{"compound": "W3NbSe8", "space_group": "Imm2", "method": "LDA", "calculated band gap [eV]": 0.00}
{"compound": "NbTaC2", "space_group": "P-6", "method": "PET-OMat-S (machine-learned potential)", "average volume per atom [A^3/atom]": 12.4}
{"compound": "2H-silver aluminum oxide", "method": "r2SCAN", "calculated band gap [eV]": 1.99, "lab value": "AgAlO2 (orthorhombic β, Pna21): band gap 2.95 eV"}
{"compound": "beta-tridymite SiO2", "space_group": "P63/mmc", "method": "PBE+D4", "average electron effective mass [m_0]": 0.57, "lab value": "SiO2 (amorphous): electron mass 0.5 m_e (film, tunnelling effective mass, thermally grown thin oxide, Fowler-Nordheim tunnelling)"}